Simulation summary

When a free-standing (112) film of 8 cation layers cut from tetragonal (P42/nmc) Hf0.5Zr0.5O2 (indexed on a 3.6 × 3.6 × 5.2 Å cell, Hf and Zr in alternate planes, with 1 × (O replaced by 2 F) on each face per 37 Å² cell) is calculated with HSE06 on r2SCAN+rVV10 geometries (remark: this method missed its lab check; it may have no barrier to the lower form; only metastable; the k-mesh can miss a band edge), the ionisation energy from the bulk band edge (face with the higher vacuum level) is 9.91 eV and the ionization energy from the bulk VBM at the surface with the lower vacuum level is 9.66 eV.